Computed values

PBE0-D3(BJ)/SMD//B3LYP-D4 gives the aqueous cleavage of the Hf-O bond of Hf(OH)3-OHf(OH)3 (a cluster model of HfO2) by HF2⁻ (4 further explicit waters, etchant at 1 mol/L, a path on which the metal first binds the new group) (remark: this method missed its lab check; includes the metal's uptake of water; the metal may hold too few waters; forms with a further bridge, which can be much lower, were left out) a Gibbs energy of the reactant complex relative to the separated reactants (25 °C) of -91.6 kJ/mol, a Gibbs energy of the first transition state relative to the separated reactants (Hf-F forms, 25 °C) of -49.7 kJ/mol, a Gibbs energy of the first intermediate relative to the separated reactants (with the bond whole and a new group other than water on the metal, 25 °C) of -122.6 kJ/mol, a Gibbs energy of the second transition state relative to the separated reactants (Hf-F forms, 25 °C) of -81.9 kJ/mol, a Gibbs energy of the second intermediate relative to the separated reactants (with the bond whole and a new group other than water on the metal, 25 °C) of -150.3 kJ/mol and a Gibbs energy of the third transition state relative to the separated reactants (Hf-O breaks, 25 °C) of -95.7 kJ/mol. ωB97M-V/SMD//B3LYP-D4 predicts that the aqueous cleavage of the Hf-N bond of HfF3-NHHf(OH)3 (a cluster model of the oxidised surface of a nitride of Hf) by HF with H3O⁺ (3 further explicit waters, etchant at 1 mol/L, its parts already together, a path on which the metal first binds the new group) (remark: this method missed its lab check; includes the metal's uptake of water; the metal may hold too few waters; forms with a further bridge, which can be much lower, were left out) has a Gibbs energy of the reactant complex relative to the separated reactants (25 °C) of -233.4 kJ/mol, a Gibbs energy of the first transition state relative to the separated reactants (Hf-F forms, 25 °C) of -204.5 kJ/mol, a Gibbs energy of the intermediate relative to the separated reactants (with the bond whole and a new group other than water on the metal, 25 °C) of -271.5 kJ/mol, a Gibbs energy of the second transition state relative to the separated reactants (Hf-N breaks, 25 °C) of -222.7 kJ/mol and a Gibbs energy of the product complex relative to the separated reactants (25 °C) of -349.3 kJ/mol.